Within DFT (r2SCAN), interstitial H in amorphous In-Al-Zn oxide (In:Al:Zn = 3:1:2) (charge -1, with H bonded to In at 1.88 Å, In at 1.94 Å, and 2.69 Å from the nearest O) (remark: a learned potential made the glass; this method's wavenumbers just missed their lab check) is found to have a harmonic ν_max of H of 1565 cm^-1 and a H Bader charge of -0.48 e.

a V_O filled by one H in amorphous Sn-Zn-O, Sn:Zn = 2:1 (Zn–H–Zn bridge in charge state +1, bonds of 1.63 and 1.71 Å, min. H···O separation 2.75 Å) was studied in DFT (r2SCAN) (remark: a learned potential made the glass; this method's wavenumbers just missed their lab check), where its harmonic ν_max of H equals 1702 cm^-1 and its H Bader charge equals -0.43 e.

Within DFT (r2SCAN), a V_O filled by one H in amorphous In-Ge-O, In:Ge = 5:1 (In–H–In bridge in charge state -1, bonds of 1.84 and 2.06 Å, min. H···O separation 2.67 Å) (remark: a learned potential made the glass; this method's wavenumbers just missed their lab check) is found to have a harmonic ν_max of H of 1359 cm^-1 and a H Bader charge of -0.47 e.

Within DFT (r2SCAN), a V_O filled by one H in amorphous In-Ti-O, In:Ti = 5:1 (total charge -1, r(H–Ti) = 1.88 Å, r(H–In) = 1.89 Å, r(H···O) = 2.35 Å to the nearest O) (remark: a learned potential made the glass; this method's wavenumbers just missed their lab check) is found to have a harmonic ν_max of H of 1424 cm^-1 and a H Bader charge of -0.49 e.